Formula  System  Functional  Remark  BE(Hf 4f7/2) relative to E_vac of the surface prior to adsorption (single-line experimental calibration) [eV]
hydroxylated monoclinic HfO2(-111), with 2.3 terminal OH and 2.3 bridging OH per nm²  surface Hf atom (bonded to 7 O; 1.8 Å below the adsorbate-free surface's top heavy atom) beside intact adsorbed NbCl5, coverage 0.76 per nm²  HSE06 ΔSCF on r2SCAN+rVV10 geometries  its lab check passed, but had no case like this; its calibration, in a metal, may not carry over; a bond of the surface opens; less sure for a transition metal in a compound  21.49